With r²SCAN, we obtain for rhombohedral potassium niobium oxide (uniaxial [11-20] strain of +4.5%, laterally clamped) a mean nearest-neighbor separation of 2.051 Å, a shortest center-to-vertex distance in the O coordination polyhedron of 1.872 Å and a longest center-to-vertex distance in the O coordination polyhedron of 2.252 Å.

Calculations on MnPdO2 (#166) (using the PdCoO2 cell parameters) with r²SCAN yield a mean nearest-neighbor separation of 1.924 Å and an average of the 6 shortest interatomic distances from the Mn site of 1.909 Å.

Calculations on Pt3Sb (P63/mmc) (on the lattice of Rh3Sb) with r²SCAN yield a mean nearest-neighbor separation of 2.747 Å and an average of the 12 shortest interatomic distances from the Pt site of 2.778 Å.

With r²SCAN, we obtain for Nb2TaSi3C6 (#156) (using the TaTi2Si3C6 cell parameters) a mean nearest-neighbor separation of 1.936 Å and an average of the 4 shortest interatomic distances from the Nb site of 2.053 Å.

With r²SCAN, we obtain for PtPd3 (#139) (using the Rh3Pt cell parameters) a mean nearest-neighbor separation of 2.711 Å and an average of the 12 shortest interatomic distances from the Pd site of 2.712 Å.

With r²SCAN, we obtain for BiSnInAu3 (#146) (under +5.4% shear between [11-20] and [1-100]) a mean nearest-neighbor separation of 2.859 Å, a shortest center-to-vertex distance in the In coordination polyhedron of 2.860 Å and a longest center-to-vertex distance in the In coordination polyhedron of 3.177 Å.

With r²SCAN, we obtain for SrPbCdO2ICl (Cm) (on the lattice of CaPbCdO2ICl) a mean nearest-neighbor separation of 2.415 Å and an average of the 3 shortest interatomic distances from the Sr site of 2.398 Å.

With r²SCAN, we obtain for Al2SrTe4 (#97) (-2.25% (001) biaxial strain, out-of-plane dimension fixed) a mean nearest-neighbor separation of 2.746 Å, a shortest center-to-vertex distance in the Sr coordination polyhedron of 3.469 Å and a longest center-to-vertex distance in the Sr coordination polyhedron of 3.469 Å.